DFT results

O at a vacancy of Ni near Ni on Al's site in NiAl (Pm-3m) was studied in DFT-r2SCAN, where its Δr(O, nearest ideal Ni site) equals 1.19 Å.